DFT results

Ni₃ZnSi₂ [#191], cobalt on the nickel site (Co_Ni), on 1 of 18 sublattice sites | SevenNet-0 (machine-learned potential) | ΔE_sub -0.02 eV
Ti2Sn [P63/mmc], Zr substituting for Ti (14-fold site), 1 in 24 | vdW-DF2 (remark: doubtful: it includes the strain energy of another functional's geometry) | ΔE_sub -0.22 eV
monoclinic YNbO₄, lanthanum on the niobium site (La_Nb), on 1 of 4 sublattice sites | r²SCAN | ΔE_sub 3.99 eV
Ta₆VRu [#139], tin on the vanadium site (Sn_V), on 1 of 4 sublattice sites | GGA-PBEsol | ΔE_sub 0.96 eV
BaAg₂Bi₂ [#2], lead on the silver site (Pb_Ag) (6-fold site), on 1 of 12 sublattice sites | MACE-MPA-0 (machine-learned potential) | ΔE_sub 0.50 eV
NbS [P3m1], Na substituting for Nb, 1 in 18 | GGA-PBEsol | ΔE_sub 0.33 eV
Bi2Si3O9 [P63/m], Ir substituting for Bi, 1 in 4 | GGA-PBEsol | ΔE_sub 4.69 eV
MnFePd₃Ni₃ [#99], silver on the manganese site (Ag_Mn), on 1 of 4 sublattice sites | PET-OMat-S (machine-learned potential) | ΔE_sub 0.91 eV